{"compound": "amorphous ternary oxide containing gallium and zinc in a mole ratio of 5 to 1", "system": "O atom (neighbours Ga at 1.82 Å (which has 4 O), Ga at 1.85 Å (3 O), Ga at 1.86 Å (5 O); 2.46 Å from the defect) at an O vacancy holding one H (charge -1; as H on metal; the missing O was bonded to 3 Ga; nearest metals Ga at 1.5 Å, Ga at 1.5 Å, Ga at 1.8 Å, Ga at 3.3 Å and Ga at 3.5 Å)", "method": "r2SCAN", "remark": "such values missed their lab check; a learned potential made the glass; metals trap two of the electrons; the sign means little, as η is near 1", "C_Q(¹⁷O) [MHz]": 4.64, "electric field gradient asymmetry parameter": 0.93}
{"compound": "non-crystalline In–Ga–Zn oxide with [In]:[Ga]:[Zn] = 2:3:1", "system": "O atom (neighbours Ga at 1.87 Å (which has 4 O), Ga at 1.93 Å (4 O), Ga at 1.94 Å (5 O); 2.69 Å from the defect) at an O vacancy (charge +2; the missing O was bonded to 1 In, 2 Ga and 1 Zn; nearest metals Zn at 2.2 Å, Ga at 2.3 Å, Ga at 2.3 Å, In at 2.5 Å and Ga at 3.3 Å)", "method": "LAK on r2SCAN geometries", "remark": "such values missed their lab check; a learned potential made the glass; includes a lasting rearrangement of the glass", "C_Q(¹⁷O) [MHz]": 5.24, "electric field gradient asymmetry parameter": 0.58}
{"compound": "non-crystalline In–Ga–Zn oxide with [In]:[Ga]:[Zn] = 1:4:1", "system": "O atom (bonded to 3 Ga; 3.44 Å from the defect) at an O vacancy (charge 0; the missing O was bonded to 3 Ga; nearest metals Ga at 1.5 Å, Ga at 1.6 Å, Ga at 2.6 Å, Ga at 3.5 Å and Zn at 3.5 Å)", "method": "HSE06 on r2SCAN geometries", "remark": "such values missed their lab check; a learned potential made the glass", "C_Q(¹⁷O) [MHz]": 5.44}
{"compound": "amorphous ternary oxide containing indium and gallium in a mole ratio of 1 to 2", "system": "O atom (neighbours Ga at 1.90 Å (which has 5 O), In at 2.12 Å (5 O), In at 2.14 Å (5 O); 2.47 Å from the defect) at interstitial H (charge -1; as H on metal; nearest metals Ga at 1.6 Å, In at 2.1 Å, Ga at 2.8 Å, Ga at 2.8 Å and Ga at 2.8 Å)", "method": "HSE06 on r2SCAN geometries", "remark": "such values missed their lab check; a learned potential made the glass; usually not the lowest form at this charge", "C_Q(¹⁷O) [MHz]": 3.32, "electric field gradient asymmetry parameter": 0.15}
{"compound": "amorphous In-Zn oxide (In:Zn = 1:5)", "system": "O atom (bonded to 3 Zn; to 4 Zn without the defect; 3.88 Å from the defect) at an O vacancy (charge +2; the missing O was bonded to 4 Zn; nearest metals Zn at 1.7 Å, Zn at 2.4 Å, Zn at 2.7 Å, Zn at 2.9 Å and In at 3.1 Å)", "method": "LAK on r2SCAN geometries", "remark": "such values missed their lab check; a learned potential made the glass; includes a lasting rearrangement of the glass", "C_Q(¹⁷O) [MHz]": 3.28}
{"compound": "amorphous ternary oxide containing gallium and zinc in a mole ratio of 1 to 2", "system": "O atom (bonded to 1 Ga and 2 Zn; 2.92 Å from the defect) at interstitial H (charge -1; as H on metal; nearest metals Zn at 1.7 Å, Ga at 1.8 Å, Ga at 2.7 Å, Zn at 2.8 Å and Zn at 3.0 Å)", "method": "HSE06 on r2SCAN geometries", "remark": "such values missed their lab check; a learned potential made the glass; usually not the lowest form at this charge; includes a lasting rearrangement of the glass", "C_Q(¹⁷O) [MHz]": 4.19}
{"compound": "non-crystalline In–Ga–Zn oxide with [In]:[Ga]:[Zn] = 3:2:1", "system": "O atom (bonded to 3 In; to 4 In without the defect; 3.53 Å from the defect) at interstitial H (charge -1; as a hydroxyl; nearest metals In at 2.6 Å, Ga at 2.6 Å, In at 2.6 Å, In at 2.6 Å and Ga at 2.9 Å)", "method": "HSE06 on r2SCAN geometries", "remark": "such values missed their lab check; a learned potential made the glass; it may ionize in a larger cell; metals trap two of the electrons, and in HSE06 such forms are almost never as stable as charge +1", "C_Q(¹⁷O) [MHz]": 2.37}
{"compound": "non-crystalline In–Ga–Zn oxide with [In]:[Ga]:[Zn] = 10:1:1", "system": "O atom (bonded to 2 In and 1 Ga; 3.59 Å from the defect) at an O vacancy with one H 2.7 Å away (charge -1; as H on metal; the missing O was bonded to 3 In; the metals nearest to the vacant site are Ga at 1.6 Å, In at 2.1 Å, In at 2.1 Å, In at 2.2 Å and In at 3.9 Å)", "method": "r2SCAN", "remark": "such values missed their lab check; a learned potential made the glass; it may ionize in a larger cell; metals trap two of the electrons, and in HSE06 such forms are almost never as stable as charge +1", "C_Q(¹⁷O) [MHz]": 4.48, "electric field gradient asymmetry parameter": 0.40}
{"compound": "non-crystalline In–Ga–Zn oxide with [In]:[Ga]:[Zn] = 2:1:3", "system": "O atom (of a hydroxyl; neighbours In at 2.15 Å (which has 6 O), In at 2.17 Å (5 O), In at 2.40 Å (6 O); H at 0.994 Å; 0.99 Å from the defect) at interstitial H (charge +1; as a hydroxyl; nearest metals In at 2.6 Å, Ga at 2.6 Å, In at 2.7 Å, In at 3.1 Å and In at 3.2 Å)", "method": "LAK on r2SCAN geometries", "remark": "such values missed their lab check; a learned potential made the glass; includes a lasting rearrangement of the glass", "C_Q(¹⁷O) [MHz]": -4.94, "electric field gradient asymmetry parameter": 0.45}
{"compound": "amorphous ternary oxide containing indium and zinc in a mole ratio of 1 to 2", "system": "O atom (bonded to 1 In and 4 Zn; 2.72 Å from the defect) at an O vacancy (charge 0; the missing O was bonded to 3 Zn; nearest metals Zn at 1.5 Å, Zn at 1.7 Å, Zn at 1.7 Å, Zn at 2.9 Å and Zn at 3.2 Å)", "method": "HSE06 on r2SCAN geometries", "remark": "such values missed their lab check; a learned potential made the glass", "C_Q(¹⁷O) [MHz]": -1.01}
{"compound": "amorphous In-Ga oxide (In:Ga = 1:5)", "system": "O atom (bonded to 1 In and 2 Ga; 3.89 Å from the defect) at an O vacancy (charge 0; the missing O was bonded to 1 In and 2 Ga; nearest metals Ga at 1.5 Å, In at 1.8 Å, Ga at 2.3 Å, Ga at 3.2 Å and Ga at 3.4 Å)", "method": "HSE06 on r2SCAN geometries", "remark": "such values missed their lab check; a learned potential made the glass; the sign means little, as η is near 1", "C_Q(¹⁷O) [MHz]": -5.21}
{"compound": "amorphous ternary oxide containing gallium and zinc in a mole ratio of 1 to 5", "system": "O atom (bonded to 4 Zn; 3.20 Å from the defect) at an O vacancy holding one H (charge +1; as H on metal; the missing O was bonded to 4 Zn; nearest metals Zn at 1.6 Å, Zn at 2.0 Å, Zn at 2.1 Å, Zn at 2.9 Å and Zn at 3.5 Å)", "method": "HSE06 on r2SCAN geometries", "remark": "such values missed their lab check; a learned potential made the glass", "C_Q(¹⁷O) [MHz]": 1.33}
{"compound": "non-crystalline In–Ga–Zn oxide with [In]:[Ga]:[Zn] = 1:3:6", "system": "O atom (bonded to 1 Ga and 2 Zn; 3.21 Å from the defect) at interstitial H (charge +1; as a hydroxyl; nearest metals Zn at 2.3 Å, Ga at 2.5 Å, Ga at 2.6 Å, Zn at 2.7 Å and Ga at 3.1 Å)", "method": "LAK on r2SCAN geometries", "remark": "such values missed their lab check; a learned potential made the glass", "C_Q(¹⁷O) [MHz]": -4.33}
{"compound": "amorphous ternary oxide containing indium and zinc in a mole ratio of 5 to 1", "system": "O atom (bonded to 2 In and 2 Zn; 3.64 Å from the defect) at interstitial H (charge +1; as a hydroxyl; nearest metals Zn at 2.5 Å, In at 2.6 Å, In at 2.6 Å, In at 3.0 Å and Zn at 3.2 Å)", "method": "LAK on r2SCAN geometries", "remark": "such values missed their lab check; a learned potential made the glass; the sign means little, as η is near 1", "C_Q(¹⁷O) [MHz]": 1.63}
{"compound": "amorphous InGaZnO4", "system": "O atom (neighbours Ga at 1.85 Å (which has 4 O), In at 2.12 Å (5 O), In at 2.14 Å (5 O); 3.62 Å from the defect) at an O vacancy with one H 2.4 Å away (charge -1; as H on metal; the missing O was bonded to 3 In and 1 Ga; the metals nearest to the vacant site are Ga at 1.4 Å, In at 1.9 Å, In at 2.1 Å, In at 2.5 Å and Ga at 3.4 Å)", "method": "HSE06 on r2SCAN geometries", "remark": "such values missed their lab check; a learned potential made the glass; it may ionize in a larger cell; metals trap two of the electrons, and in HSE06 such forms are almost never as stable as charge +1", "C_Q(¹⁷O) [MHz]": 4.80, "electric field gradient asymmetry parameter": 0.34}
{"compound": "amorphous In-Ga oxide (In:Ga = 2:1)", "system": "O atom (bonded to 2 In and 1 Ga; 2.91 Å from the defect) at an O vacancy (charge 0; the missing O was bonded to 1 In and 2 Ga; nearest metals In at 1.8 Å, Ga at 1.8 Å, Ga at 2.7 Å, Ga at 3.0 Å and In at 3.6 Å)", "method": "HSE06 on r2SCAN geometries", "remark": "such values missed their lab check; a learned potential made the glass; the structure isn't a minimum in HSE06; it may ionize in a larger cell", "C_Q(¹⁷O) [MHz]": -4.81}
{"compound": "amorphous ternary oxide containing gallium and zinc in a mole ratio of 2 to 1", "system": "O atom (bonded to 2 Ga and 1 Zn at 1.87 to 1.96 Å), defect-free quenched configuration #6", "method": "r2SCAN", "remark": "such values missed their lab check; a learned potential made the glass", "C_Q(¹⁷O) [MHz]": 5.28, "electric field gradient asymmetry parameter": 0.41}
{"compound": "amorphous ternary oxide containing gallium and zinc in a mole ratio of 1 to 1", "system": "O atom (of a hydroxyl; neighbours Zn at 1.94 Å (which has 4 O), Zn at 2.05 Å (6 O); H at 0.975 Å; 0.97 Å from the defect) at interstitial H (charge -1; as a hydroxyl; nearest metals Zn at 2.2 Å, Zn at 2.5 Å, Ga at 2.7 Å, Ga at 2.8 Å and Ga at 3.0 Å)", "method": "LAK on r2SCAN geometries", "remark": "such values missed their lab check; a learned potential made the glass; metals trap two of the electrons", "C_Q(¹⁷O) [MHz]": -5.14, "electric field gradient asymmetry parameter": 0.58}
{"compound": "amorphous In-Zn oxide (In:Zn = 2:1)", "system": "O atom (bonded to 3 In and 1 Zn; 3.19 Å from the defect) at an O vacancy (charge 0; the missing O was bonded to 3 In and 1 Zn; nearest metals In at 2.0 Å, In at 2.1 Å, In at 2.5 Å, Zn at 2.8 Å and In at 3.0 Å)", "method": "LAK on r2SCAN geometries", "remark": "such values missed their lab check; a learned potential made the glass; it may ionize in a larger cell", "C_Q(¹⁷O) [MHz]": 1.68}
{"compound": "non-crystalline In–Ga–Zn oxide with [In]:[Ga]:[Zn] = 5:1:6", "system": "O atom (bonded to 2 In and 2 Zn at 1.93 to 2.24 Å), defect-free quenched configuration #5", "method": "HSE06 on r2SCAN geometries", "remark": "such values missed their lab check; a learned potential made the glass", "C_Q(¹⁷O) [MHz]": 4.39}
{"compound": "amorphous ternary oxide containing indium and zinc in a mole ratio of 1 to 1", "system": "O atom (neighbours Zn at 1.91 Å (which has 4 O), Zn at 2.00 Å (4 O), Zn at 2.01 Å (4 O), In at 2.13 Å (4 O); 2.89 Å from the defect) at an O vacancy (charge 0; the missing O was bonded to 1 In and 2 Zn; nearest metals Zn at 1.4 Å, Zn at 1.7 Å, In at 1.9 Å, Zn at 3.4 Å and Zn at 3.5 Å)", "method": "LAK on r2SCAN geometries", "remark": "such values missed their lab check; a learned potential made the glass", "C_Q(¹⁷O) [MHz]": -1.51, "electric field gradient asymmetry parameter": 0.46}